DFT results

At the HSE06 on r²SCAN geometries level, Si3Ge (P-4m2) with Al on 4.17% of the Si sites (1.5×10²¹ cm⁻³) (ordered alloy, periodic array of neutral dopants, site beside 2 Si and 2 Ge, at the undoped r2SCAN lattice, site symmetry mm2, no spin-orbit coupling) (remark: not checked against measurements; another form is close in energy, and other methods may prefer it) shows an energy of the conduction valley at 0.33 of the way from Γ to Z relative to the band edge (undoped host) of 0.180 eV and a change on doping in the energy of the conduction valley at 0.33 of the way from Γ to Z relative to the band edge of 0.008 eV.